We ran r2SCAN+rVV10 with HSE06 band edges on Co(Mo) in 2H-molybdenum diselenide (remark: less sure for a partly filled d or f shell; this method missed its lab check) and found that its transition level above valence band (+1/0) is 0.26 eV, its transition level below conduction band (+1/0) is 1.13 eV, its transition level above valence band (0/-1) is 0.68 eV, its transition level below conduction band (0/-1) is 0.71 eV, its transition level above valence band (-1/-2) is 1.07 eV and its transition level below conduction band (-1/-2) is 0.32 eV.
We ran HSE06 on r2SCAN geometries on one excess Au atom in organosilicate low-k dielectric (SiCOH) with 1/4 of bridges as CH2 (average of the lowest-energy sites of the cells) (remark: not checked against measurements; the glass is a bond-switching model) and found that its transition level above valence band (+3/+1) is 0.20 eV, its transition level above valence band (+1/0) is 2.85 eV and its transition level above valence band (0/-1) is 3.02 eV.
We ran HSE on Ti(i) in ordered In0.5Al0.5P (P-4m2, no. 115) (remark: a lower state may be missing; less sure for a partly filled d or f shell; this method missed its lab check) and found that its transition level above valence band (+3/+2) is 0.60 eV, its transition level below conduction band (+3/+2) is 1.67 eV, its transition level above valence band (+2/+1) is 0.88 eV, its transition level below conduction band (+2/+1) is 1.38 eV, its transition level above valence band (+1/0) is 2.22 eV and its transition level below conduction band (+1/0) is 0.05 eV.
We ran HSE on N(O) in ordered Hf0.5Zr0.5O2 (Pc, no. 7) (on the O sublattice with 2 Hf and 1 Zr neighbours, average bond length 2.11 Å, total magnetization 1 μB for q = +2 and 0 μB for q = +1, in a metastable structure at q = +1) and found that its transition level above valence band (+2/+1) is 2.17 eV and its transition level below conduction band (+2/+1) is 3.45 eV.
When Ta on Hf's site next to interstitial N in monoclinic HfO2 (P21/c) (in its lowest form at each charge) is calculated with DD-r2SCAN (remark: the pair may not be bound; not checked against measurements), the transition level above valence band (+2/0) is 2.60 eV, the pressure coefficient of the transition level's height above the valence band (+2/0) is 24 meV/GPa and the pressure coefficient of the transition level's depth below the conduction band (+2/0) is -17 meV/GPa.
When Au(Y) in rhombohedral yttrium oxyfluoride (R-3m, no. 166) is calculated with G0W0 from r2SCAN + r2SCAN relaxation energies (remark: spin-orbit coupling matters here, and is left out; less sure for a partly filled d or f shell; the host's gap may be too narrow; not converged with the cell's size; not checked against measurements), the transition level above valence band (0/-1) is 3.05 eV and the transition level above valence band (-1/-2) is 3.44 eV.
When Ti(Cd) in ordered Mg0.75Cd0.25Te (P-43m, no. 215) (atomically ordered alloy) is calculated with G0W0 from r2SCAN + r2SCAN+rVV10 relaxation energies (remark: spin-orbit coupling matters here, and is left out; less sure for a partly filled d or f shell; the host's gap may be too narrow; not converged with the cell's size; not checked against measurements), the transition level above valence band (+2/+1) is 0.85 eV.
We ran HSE on Y on Al's site next to a vacancy of O in alpha-Al2O3 (R-3c) (in its lowest form at each charge) (remark: not checked against measurements) and found that its transition level above valence band (+1/0) is 4.30 eV, its pressure coefficient of the transition level's height above the valence band (+1/0) is -1 meV/GPa and its pressure coefficient of the transition level's depth below the conduction band (+1/0) is 52 meV/GPa.